Computed values

Fe7Ni3 in #12 (+2% uniaxial strain along [001]) was studied in EAM (force field), where its volume equals 10.6 Å³/atom.
Mg2HgZnS4 in I-42m (+0.75% shear strain between [100] and [001]) was studied in HSE06, where its calculated smallest direct gap equals 2.811 eV, its hole mass (harmonic mean over directions) equals 0.510 m_e, its energy relative to the unstrained cell equals 0.130 meV/atom and its shear stress equals 0.244 GPa.
Within HSE06, CoPd4Ni2Cu in #99 (remark: doubtful: the cell isn't fully relaxed) is found to have a calculated band gap of 0.00 eV.
Within MACE-MPA-0 (machine-learned potential), RhNiZnGa in #216 (+3.6% biaxial strain in the (110) plane) is found to have a volume of 13.7 Å³/atom.
Within mBJ, carborundum (SiC) in #156 (+2.25% shear strain between [11-20] and [0001]) is found to have a median energy of the optical transitions of 8.416 eV.
Within PET-OMAD-S (machine-learned potential), Mg4Ag3 in #139 is found to have a shear modulus (Hill average) of 24.09 GPa, a Young's modulus (Hill average) of 63.63 GPa, an elastic constant C11 of 74.13 GPa, an elastic constant C12 of 54.43 GPa, an elastic constant C13 of 54.26 GPa and an elastic constant C33 of 62.25 GPa.
Within r²SCAN, Ta2V3W in R-3m (+2% biaxial strain in the (11-20) plane, other dimensions held) (remark: doubtful: the average over energy may be far from the value at the Fermi level itself, and can even change the other way) is found to have a density of states within about 0.2 eV of the Fermi level of 0.559 states/eV per atom.
Within r2SCAN+D3(BJ), C5H8F4N2O in #15 (+1.5% biaxial strain in the (001) plane) is found to have a longest distance from N to its first shell of neighbours of 1.465 Å.
Within HSE06@PBE, IrF3 in R-3c is found to have a calculated smallest direct gap of 3.104 eV.
Within PBEsol, TlUF6 in #148 (remark: without LO-TO splitting) is found to have a top optical phonon of 590 cm-1.
Within mTASK, SrCa3Po4 in Pm-3m is found to have a median energy of the optical transitions of 6.448 eV.
Within PET-OMat-S (machine-learned potential), La3Ru2Zn4 in #12 is found to have a volume of 22.3 Å³/atom.